Computed values

tetragonal Ta4N3 (No. 139), platinum substitutional on tantalum, B1-derived structure with ordered vacancies, energetically preferred inequivalent site
functional: r2SCAN
Bader charge on Pt: -0.77 e
magnetic moment on the Pt atom: 0 Bohr magnetons
V_rel: 4.5 Å^3
closest Pt-N contact: 2.51 Å
closest Pt-Ta contact: 2.60 Å